bare (001) face of TiSi₂ in the C54 structure (Strukturbericht notation), reaction MoCl5 → MoCl4* + Cl* at a full inhibitor layer of butylphosphonic acid (bound by BuPO3H2 → PC4H10O3* + H*; 3.8 per nm²), less one molecule per cell,, 1.57 nm² cell
functional: r²SCAN+rVV10
remark: an unconfirmed saddle; other bonds change too; the slab has a lower form
transition-state Mo–Cl distance (reacting atoms): 3.31 angstrom
transition-state Mo–Si distance (reacting atoms): 2.60 angstrom
transition-state Cl–Si distance (reacting atoms): 2.22 angstrom